Calculated properties

Q: What does r2SCAN-D4//ωB97X-D3(BJ) give for the gas-phase dissociative electron attachment e⁻ + SbMe2(OSiMe3) → SbMe2 + OSiMe3⁻ (remark: not checked against measurements)?
A: The thermochemical threshold energy at 0 K is 0.75 eV.

Q: What does optB88-vdW//rev-vdW-DF2 give for the reaction Zr(CH3O)(MeCp)2(CH3)* + H* → Zr(MeCp)2(CH3)* + CH3OH* on Al-terminated D023-ZrAl3(110) (remark: this method puts whole depositions too far uphill)?
A: The reaction energy (each species adsorbed separately) is 0.87 eV.